DFT results

AsTeS (P-1, #2); optB86b-vdW; heat of formation: 0.01 eV/atom
NiMoP₂ (P-3m1, #164); r²SCAN+rVV10; heat of formation: -0.59 eV/atom
VBeCsS₃ (R3m, #160); DFT-r2SCAN; heat of formation: -1.18 eV/atom
Ni₃Fe₂MgSb₃ (P3m1, #156); DFT-r2SCAN; heat of formation: -0.20 eV/atom
Be₉BO₉N (Cm, #8); DFT-r2SCAN; heat of formation: -2.76 eV/atom
Ga₂Fe₂Te₅ (Cmcm, #63); r²SCAN+rVV10; heat of formation: -0.19 eV/atom
Ru₂SrO₆ (Pnma, #62); DFT-r2SCAN; heat of formation: -1.65 eV/atom
V5Co2 (I4/mmm); DFT-r2SCAN; heat of formation: -0.09 eV/atom
VTa₃ (P2₁/m, #11), without spin polarization; DFT-r2SCAN; heat of formation: -0.03 eV/atom
Y₂C₃Sb (C2/m, #12); r²SCAN+rVV10; heat of formation: -0.57 eV/atom
Zn2Ga2O5 (Imma); DFT-r2SCAN; heat of formation: -1.87 eV/atom
RhCaAs (P2₁3, #198); r²SCAN+rVV10; heat of formation: -0.93 eV/atom